First-principles data

At the DFT (r2SCAN) level, Y6GaSi2 [Immm] shows a magnetic moment per atom of 0.0 μB per atom. According to r2SCAN+rVV10, Mg2Al2Te5 [P-3m1] has a magnetic moment per atom of 0.0 μB per atom.